First-principles data

C2CaHfNi2 [No. 115], -2% isotropic strain within the (001) plane by PET-OMat-S (machine-learned potential) -> mean atomic volume 14.2 Å^3/atom